Calculations on calcite-type cadmium(II) carbonate with MACE-MPA-0 (a learned potential that was trained on PBE), at its own relaxed structure and not DFT's yield a formation energy of -1.28 eV/atom. In the lab, it shows a formation enthalpy of -747 kJ/mol (G0_1, 298 K). With vdW-DF-cx, we obtain for rhombohedral germanium(II) telluride a formation energy of -0.10 eV/atom. When it is measured, the formation enthalpy is -7.8 kcal/mol (298 K). With LAK, we obtain for C15 LuFe2 (Fd-3m) a formation energy of 0.02 eV/atom. With r²SCAN+rVV10, we obtain for monoclinic K$_2$FeGe$_3$Se$_8$ (P2$_1$) a formation energy of -0.64 eV/atom.